First-principles data

| crystal | space group | theory | remark | longitudinal wave velocity of the polycrystalline aggregate [km s⁻¹] | polycrystalline transverse sound velocity [km s⁻¹] | ΘD (elastic) [K] |
|---|---|---|---|---|---|---|
| ordered InSb0.5P0.5 | Cm, no. 8 | PBEsol | - | 3.960 | 2.123 | 227.9 |
| Co3 Cu2 Fe1 | P2/m, no. 10 | PBEsol | - | 5.741 | 2.862 | 431.8 |
| Rh1 Zn1 Zr2 | Fm-3m, no. 225 | PET-OMAD-S (machine-learned potential) | - | 4.354 | 1.329 | 173.3 |
| As4 Sb2 Y3 Zr3 | P-1, no. 2 | PBEsol | - | 5.004 | 2.806 | 327.1 |
| Mg2Hg2Te3Se | Fmm2 | PBEsol | - | 3.149 | 1.492 | 157.1 |
| ScHf4Ti | Amm2 | PBEsol | - | 4.091 | 2.311 | 277.7 |
| ordered Hf0.75Ti0.25O2 | P-43m, no. 215 | PET-OMAD-S (machine-learned potential) | - | 5.636 | 2.292 | 352.4 |
| Ni1 Pt7 | Fm-3m, no. 225 | PET-OMat-S (machine-learned potential) | - | 3.877 | 1.666 | 226.8 |
| Pt1 V5 | Cmmm, no. 65 | PBEsol | - | 5.938 | 2.941 | 416.0 |
| Si1 Zr1 | Fm-3m, no. 225 | r²SCAN | - | 6.031 | 3.154 | 388.9 |
| Al1 Hf1 Ta1 | Ima2, no. 46 | PBEsol | - | 4.630 | 2.551 | 322.0 |
| Hg1 In1 Y3 Zn1 | I4/mmm, no. 139 | PBEsol | - | 3.803 | 1.964 | 226.6 |
| Ag1 Ca1 Cu1 In1 | F-43m, no. 216 | PET-OMAD-S (machine-learned potential) | - | 3.573 | 1.631 | 203.8 |
| Sb4 Sc7 Zr1 | I-42m, no. 121 | PBEsol | - | 5.052 | 2.806 | 330.0 |
| MgCu3B | Pm-3m | MACE-MPA-0 (machine-learned potential) | - | 4.994 | 2.467 | 353.2 |
| As1 Ca1 Cd1 Na1 | F-43m, no. 216 | PET-OMAD-S (machine-learned potential) | - | 3.732 | 2.072 | 239.5 |
| Au1 Ni4 Ti1 | F-43m, no. 216 | PET-OMat-S (machine-learned potential) | - | 5.381 | 2.929 | 418.5 |
| Cs4Sr4AsPBi2 | I4mm | PBEsol | - | 2.445 | 1.315 | 124.4 |
| ordered ZrVSn0.75Ge0.25 | I4mm, no. 107 | r²SCAN | - | 5.006 | 2.261 | 284.9 |
| Co1 Fe1 Si1 Ta1 | F-43m, no. 216 | PET-OMat-S (machine-learned potential) | - | 5.931 | 3.231 | 460.8 |
| B2 Fe3 Mn1 | Fmm2, no. 42 | PBEsol | - | 7.584 | 4.575 | 735.8 |
| Co1 Fe1 Pt2 | I-4m2, no. 119 | PBEsol | not the ground state | 4.811 | 2.347 | 333.1 |
| Mn1 Ni5 | Cmmm, no. 65 | PBEsol | - | 6.220 | 3.418 | 515.5 |
| In3GaN4 | P-43m | r²SCAN | - | 5.964 | 3.130 | 427.3 |